Simulation summary

[SCAN+rVV10] triclinic C9H7P3 (P-1, #2), +1% biaxial strain in the (001) plane: computed direct band gap = 1.459 eV
[SCAN] cubic LaCoZn3 (Pm-3m, #221): computed energy band gap = 0.00 eV
[PET-OMat-S (machine-learned potential)] CoGe2 (P42/mnm): formation energy from the elements = -0.08 eV per atom
[MACE-MPA-0 (machine-learned potential)] AuSbO2 (R-3m): bulk modulus B = 73 GPa
[SG4] tetragonal Nb2Mo5 (I4/mmm, #139), -1.6% uniaxial strain along [110]: average DOS within approximately ±0.2 eV of the Fermi level = 0.537 states/eV per atom
[DFT-HSE06] monoclinic KBi2NbSe6 (C2/m, #12): computed energy band gap = 0.63 eV
[optPBE-vdW] CoCuP (F-43m): volume = 12.7 A^3/atom
[DFT-r2SCAN] tetragonal Sr2PdH4 (I4/mmm, #139): hole effective mass mh* harmonically averaged over directions = 0.919 m0